DFT results

[r2SCAN+rVV10//rev-vdW-DF2] CHOH on Ir(111) in the presence of preadsorbed Cp (1.9 × 10¹⁴ cm⁻²), surface cell area 1.61 nm² (remark: the same calculation in rev-vdW-DF2 missed its lab check on clean surfaces; the layer has a lower arrangement that the search missed): reaction energy to form it from the gases CH₄, H₂O and H₂ = 1.12 eV
[rev-vdW-DF2] interstitial P in the Pd(111) subsurface, 1.7 P atoms/nm², lowest-energy site within 2.15 Å below the surface: smallest of the three phosphorus vibration frequencies in the rigid-lattice approximation = 355 cm^-1, median of the three phosphorus vibration frequencies in the rigid-lattice approximation = 359 cm^-1, P local vibrational mode (LVM) frequency, highest of three, host frozen = 430 cm^-1
[r2SCAN with HSE06 band edges] tetragonal ordered In₀.₅Al₀.₅P (space group P-4m2), point defect Ni(Al), best-case growth conditions for incorporation, μ_Ni = -0.66 eV and μ_Al = -1.19 eV with the elemental standard states as zero (remark: not checked against measurements): E_f(q = +1, EF = E_VBM) = 1.66 eV, E_f(q = 0, EF = E_VBM) = 1.86 eV, E_f(q = -1, EF = E_VBM) = 2.57 eV, E_f(q = -2, EF = E_VBM) = 4.31 eV, formation energy ΔEf with the Fermi level at the center of the bandgap = 1.43 eV
[DFT-PBEsol] C diffusion along the Σ13 (431)[-111] symmetric tilt grain boundary in bcc Mo (remark: the same calculation in r2SCAN missed its lab check): excess energy of C on a substitutional site over the most favorable C configuration there = 1.36 eV, energy of C in the interstitial position above its ground-state configuration there = 0.00 eV
[ωB97M-V/SMD//B3LYP-D4] the aqueous cleavage of the Si-O bond of Si(OH)3-OH by water (helped by H2PO4⁻), 3 further explicit waters, etchant at 1 mol/L, associative path (remark: this method missed its lab check): Gibbs energy change ΔG for forming the prereaction complex from the separated reactants at 25 °C = 1.9 kJ mol⁻¹, Gibbs free energy of the first intermediate (adduct) relative to the separated reactants at 25 °C = 59.1 kJ mol⁻¹, relative Gibbs energy of TS2 (hydrogen transfer, 25 °C, separated reactants as zero) = 59.4 kJ mol⁻¹, G_rel of intermediate 2 (adduct, 25 °C, reference: reactants at infinite separation) = 48.7 kJ mol⁻¹, Gibbs free energy change from the isolated reactants to transition state 3 (silicon–oxygen bond scission) at 25 °C = 53.3 kJ mol⁻¹, relative free energy of the product complex (PC) at 25 °C, with the sum of the isolated reactants set to zero = 11.4 kJ mol⁻¹
[ωB97M-V/SMD//B3LYP-D4 with 12 explicit outer waters] solution-phase equilibrium [TeO(H₃SiO₄)(OH)₄]⁻ ⇄ [TeO₂(H₃SiO₄)(OH)₃]²⁻ + H⁺ (solvent: water), ligand, in any protonation state: silicate (remark: this method missed its lab check; the method's mean absolute error on like measurements is 1.6 log units): acid dissociation constant (pKa) at 25 °C = 6.4, ΔrG⦵(25 °C) = 36.5 kJ mol⁻¹
[DFT-r2SCAN] amorphous In-Ga-Zn oxide (In:Ga:Zn = 2:1:3), 11 O atoms (those within 4 Å of the defect) at interstitial H (charge -1; as H on metal; nearest metals In at 1.9 Å, In at 2.5 Å, In at 2.5 Å, Zn at 2.5 Å and Ga at 2.7 Å) (remark: not checked against measurements; a learned potential made the glass; usually not the lowest form at this charge; without the cell's charged background, about 0.2 eV higher per unit of positive charge): mean initial-state ΔEB(O 1s) relative to the same atoms with no defect = -0.21 eV
[RPBE//rev-vdW-DF2] the reaction SiCl2OCH(CH3)2* → SiClOCH(CH3)2* + Cl* on Si/Ti-terminated Ti5Si3(0001) (remark: the program warned about an electronic state; further bonds break past the saddle): ETS − EIS, with the adsorbed reactant as initial state = 0.75 eV
[rev-vdW-DF2] the reaction MoOBr* → MoBr* + O* on Si-terminated hexagonal MoSi2(10-11) (remark: this method missed its lab check): ETS − EIS, with the adsorbed reactant as initial state = 0.42 eV
[DFT-PBEsol] amorphous InGaZnO₄ with 6.9 OH/nm², band of the Ga-O stretch of OH bonded to Ga and Hf (mixed with the Hf-O stretch of OH bonded to Ga and Hf; one mode per cell) at the reacting site after the step O-HfCl3* + H2O → O-HfCl2(OH)* + HCl (earlier: HfCl4 binds at O-H and loses Cl as HCl), cell area 1.2 nm² (remark: not checked against measurements; one small patch, and a learned potential made the glass; other bonds also changed, which the equation doesn't show; the product may have lower forms; less sure, as it couples to atoms that were held; rough, from few k-points): infrared intensity per cell, sum of the two in-plane polarizations = 28 km/mol
[r2SCAN molecular dynamics] initially bare Al(110), then modified (added O: 1.1 per nm²), recoil ejection of AlO from the surface, kick along the outward normal to the group AlO as a whole with ligands that it shared with its neighbours, which has 6 Al-Al and 2 O-Al bonds to the surface and whose Al lies 0.43 Å below the highest atom, 0.90 nm² cell at 0 K, one trajectory after a recoil of 6.105 eV, the departing fragment being the kicked atoms with any ligands that hung on them, less any that have broken away: peak force opposing the fragment's departure = 2.78 eV/Å, rise of the departing fragment at the greatest force = 4.40 angstrom
[r2SCAN + T-matrix and Boltzmann transport] bixbyite In2O3 (space group Ia-3), La on In's site, C2-symmetric In site, charge +2, no free-carrier scattering, 1e20 defects/cm³ (remark: this method missed its lab check on dopants that give free carriers; the defect's scattering is probably a little low; rough, as an atom is too loosely held to be harmonic): mean defect scattering rate of 0.5 THz phonons = 1.5 ns⁻¹, mean defect scattering rate of 1 THz phonons = 62 ns⁻¹, mean defect scattering rate of 1.5 THz phonons = 160 ns⁻¹, mean defect scattering rate of 2 THz phonons = 120 ns⁻¹, mean defect scattering rate of 3 THz phonons = 120 ns⁻¹, mean defect scattering rate of 4 THz phonons = 100 ns⁻¹
[LC-ωPBE-D3(BJ)/SMD//B3LYP-D4] Ga-O bond-breaking step in the aqueous H₃PO₄ etching of In, Ga, Zn or Sn oxide (e.g. IGZO or ITO, modeled by the Ga(OH)₂(H₂O)-OIn(OH)₂(H₂O) cluster), 3 extra explicit H2O, [etchant] = 1 M, incoming ligand coordinates to the metal first (remark: this method missed its lab check; the metal has fewer neighbors than in many solids, so may react far more easily than its film; the metal may hold too few waters; ωB97M-V's barriers on metals are below measured ones; forms with a further bridge, which can be much lower, were left out): per-bond log10 TST rate (rate in s⁻¹) for 1 M etchant at T = 25 °C = 4.7
[r2SCAN+rVV10] monolayer H-MoTe2 on a polar monolayer of CuGaP2Se6, √3×√3 on 1×1 cells, rotated by 30°, the polar layer strained to fit, the polar layer's dipole towards H-MoTe2, which lies on its side with the Cu (remark: not checked against measurements; the polarity is only the starting one, as the polar layer doesn't keep both): Eb = 20.13 meV/Å^2, spacing of the atomic planes bounding the van der Waals gap = 3.450 angstrom, ΔV (vacuum above minus vacuum below) = -0.070 V, electron transfer from the polar layer to H-MoTe2 = 1.30 ×10¹² cm⁻²
[DD-RSH-CAM] cubic ordered In₀.₇₅Al₀.₂₅As (space group P-43m), point defect Ta(In), atomically ordered alloy: full width at half maximum of the emission band at 300 K for electron capture at charge +2 = 0.19 eV
[B2GP-PLYP-D3(BJ)//ωB97X-D3(BJ)] gas-phase dissociative electron attachment e⁻ + ScH(NMe2)2 → ScH(NMe2) + NMe2⁻ (remark: not checked against measurements): thermochemical threshold at 0 K = 3.47 eV
[HISS] zinc oxide (ZnO), V(Zn)–Cu(Zn), total magnetization (μB): 2 for q = -1, 1 for q = -2, metastable minimum for q = -1 (remark: such values missed their lab check): E(q = -1, Req of q = -2) − E(q = -1, Req of q = -1) = 0.80 eV, SHR in charge state -1, from the geometry of charge state -2 = 30, effective phonon energy ħΩ in charge state -1, along the -1/-2 configuration coordinate = 22 meV, E(q = -2, Req of q = -1) − E(q = -2, Req of q = -2) = 1.06 eV, SHR in charge state -2, from the geometry of charge state -1 = 33, effective phonon energy ħΩ in charge state -2, along the -1/-2 configuration coordinate = 29 meV
[DFT-HSE06] monoclinic ZrO₂, Sc(Zr)–Al(Zr), charge -1, spin 1/2, about C1 symmetry, nucleus: Zr with 7 O at 2.05 to 2.31 Å, 2.31 Å from the atom with the most spin (remark: this charge is never the stable one; the isotropic part is numerically unsure by about 3 MHz; the isotropic part lacks core polarization): smallest-magnitude principal value of the ⁹¹Zr hyperfine tensor = 9.18 MHz, zirconium-91 principal hyperfine coupling (intermediate in magnitude) = 9.61 MHz, ⁹¹Zr hyperfine interaction tensor eigenvalue of greatest magnitude = 11.2 MHz
[LC-ωPBE-D3(BJ)/SMD//B3LYP-D4] the aqueous cleavage of the Si-C bond of Si(OH)F2-CH3 (a cluster model of a low-k organosilicate) by F⁻ with NH4⁺, 3 further explicit waters, etchant at 1 mol/L, its parts already together, associative path (remark: this method missed its lab check): free energy of adduct intermediate IM3 with respect to the isolated reactants at 25 °C = 62.8 kJ mol⁻¹, Gibbs energy of the fourth transition state relative to the separated reactants (Si-C breaks and H transfer, 25 °C) = 154.4 kJ/mol, relative free energy of the product complex (PC) at 25 °C, with the sum of the isolated reactants set to zero = -87.5 kJ mol⁻¹
[PBEsol on HSE06 geometries] cassiterite (SnO₂), Zn(Sn)–F(O), charge 0, spin 1/2, about Cs symmetry, nucleus: Zn with 4 O at 1.97 to 2.08 Å, part of the defect, 2.3 Å from the atom with the most spin (remark: the isotropic part lacks core polarization): ⁶⁷Zn Fermi contact parameter a = -6.63 MHz, axial hyperfine parameter b(⁶⁷Zn) (where A∥ = a + 2b) = 0.11 MHz
[DFT-r2SCAN] amorphous indium gallium zinc oxide with an atomic ratio of In:Ga:Zn = 4:1:1, O atom (bonded to 1 In, 1 Ga and 2 Zn at 1.83 to 2.37 Å), melt-quench model no. 5, without defects (remark: such values missed their lab check; a learned potential made the glass): ¹⁷O quadrupole coupling C_Q (eQV_zz/h) = 3.51 MHz, EFG asymmetry parameter η = 0.51
[PBEsol on HSE06 geometries] rutile GeO₂, point defect Ru(Ge), charge +1, spin 3/2, about D2h symmetry, nucleus: Ge with 6 O at 1.87 to 1.95 Å, 3.48 Å from the atom with the most spin, mean of 4 alike (remark: not a gapped ground state in this method; the isotropic part lacks core polarization): ⁷³Ge isotropic HF parameter a = -0.75 MHz, ⁷³Ge dipolar hyperfine constant T (A∥ = a_iso + 2T) = -0.11 MHz
[r2SCAN-D4/SMD//B3LYP-D4] cleavage of the Si-H bond of SiH(GeH₃)₂-H (a cluster model of SiGe) by HF₂⁻ with NH₄⁺ in aqueous solution, associative route in 1 M pre-associated etchant with 3 extra explicit solvent waters (remark: this method missed its lab check): Gibbs free energy barrier at 25 °C (largest rise from the reactants or any preceding minimum) = 73.2 kJ mol⁻¹, common logarithm of the transition-state theory (TST) rate per bond per second with 1 molar pre-associated etchant at 25 °C = 0.0
[rev-vdW-DF2] substitutional Nb at a site 2.2 Å below the Ti(0001) surface (remark: magnetic, but relaxed without spin): z(Nb) − z(top atoms of clean surface) = -2.05 angstrom, Δr(Nb) relative to the lattice site = 0.11 angstrom, shortest Nb–Ti distance = 2.74 angstrom, AIM atomic charge q_Nb = -1.31 e, maximum host-atom displacement = 0.10 angstrom
[RPBE//rev-vdW-DF2] reaction Si₂H₆* → SiH₃SiH₂* + H* on Rh(211) precovered with 1.7 hfac per nm², 1.78 nm² cell, hfac: hexafluoroacetylacetonate (remark: the layer rearranges into a higher form than its reference, and a lower one may exist; an adsorbate has partly split; an adsorbed state may be short-lived; the layer has a lower arrangement that the search missed; the search may have missed a lower arrangement of the layer; the saddle is mainly another motion than the bond's breaking): transition-state energy relative to the separately adsorbed products = 2.94 eV
[PBEsol on r2SCAN+rVV10 geometries] short-circuited Mo(110)/HfO₂(001)/Mo(110) capacitor with a polar Pca2_1 film, 8 cation planes thick, bcc Mo strained to fit the film, abrupt single-domain model, polarization counted from cubic fluorite, with 1/2 N added for each outermost cation at its top interface, polarized away from the top interface (remark: the same calculation in HSE06 missed its lab check): φBn at the interface where P points from the electrode into the film = 1.65 eV, Φn (P pointing toward the interface) = 2.07 eV, EF − EV at the interface that the polarisation points away from = 2.75 eV, hole Schottky barrier height with polarization pointing toward the interface = 2.33 eV
[PBEsol ΔSCF on HSE06 geometries] Al₂O₃ on In₀.₅Ga₀.₅As(001) with As termination, As atom (bonded to 2 Ga at 2.52 Å and 2 In at 2.58 to 2.66 Å; 3.0 Å from the defect's centre; 6.8 Å into the In0.5Ga0.5As from the interface) at interstitial H (charge +1; 9.0 Å into the In0.5Ga0.5As from the interface) in a stack (remark: atoms' shifts narrowly missed their lab check; one small model of the interface; the alloy is an ordered stand-in): As 3d core-level shift (CLS) referenced to the same atom in the defect-free cell = 0.29 eV, initial-state contribution to the As 3d core-level shift relative to the same atom without the defect = 0.33 eV, final-state contribution to the As 3d core-level shift relative to the same atom without the defect = -0.04 eV
[r2SCAN+rVV10] clean (100) surface of germanium with p(2×2) ordering of buckled dimers, C atom (in C2H6N; bonded to 3 H and N; one of 2 alike) of the adsorbed product of the step Ti(NMe2)4 → Ti(NMe2)3* + NMe2*, at a coverage of 0.78/nm² (remark: the product may have lower forms): smallest bonded C–H distance = 1.09 angstrom, longest C-H bond distance = 1.11 angstrom, bonded C–N distance = 1.45 angstrom, height h above the top non-H atom of the adsorbate-free slab = 1.4 angstrom
[r2SCAN with HSE06 band edges] cubic ordered Ga₀.₂₅Al₀.₇₅P (space group P-43m), point defect Cl(P), chemically ordered alloy, growth conditions giving the lowest formation energy, Δμ(Cl) = -2.23 eV, Δμ(P) = -1.05 eV with respect to elemental Cl and P (remark: not checked against measurements): E_f(q = +2, EF = E_VBM) = -0.40 eV, E_f(q = +1, EF = E_VBM) = 1.40 eV, E_f(q = 0, EF = E_VBM) = 3.30 eV, formation energy ΔEf with the Fermi level at the center of the bandgap = 1.91 eV
[DFT-r2SCAN] polar orthorhombic HfO₂ with Ti substituting for 6.25% of the cations, (001)-oriented film at +1% epitaxial strain, biaxial, one Hf₃₀Ti₂O₆₄ special quasirandom structure, uniform switching in which polar layers become spacers and vice versa (remark: not checked against measurements): polarization switching barrier = 12.3 meV per formula unit, ΔE between final and initial polarization states, E_final − E_initial, with dopants kept on their original sites = 0.0 meV per formula unit, spontaneous polarization Ps (half the switched charge along c) = 45.8 μC/cm2
[PBEsol ΔSCF on r2SCAN+rVV10 geometries] (001)-oriented monoclinic HfO₂ after surface hydroxylation (7.6 × 10¹⁴ OH/cm² in bridging sites), Al atom (bonded to 3 Cl, and to O of the surface) of intact adsorbed AlCl3, at a coverage of 0.95/nm² (remark: its lab check passed, but had no case like this; its calibration, in a metal, may not carry over; at best metastable, as a reacted form is lower): binding energy Eb of the aluminum 2p3/2 level with respect to the vacuum level of the surface without adsorbates (calibrated to one measured line) = 79.70 eV
[RPA on r2SCAN's orbitals] single Ag impurity in phosphosilicate glass at 1 P : 8 Si, total charge +1, sample mean over the set of cells (remark: not checked against measurements; the glass is a bond-switching model; from 1 of 3 cells): ΔEm relative to r2SCAN for migration 10 Å from the lowest site = -0.04 eV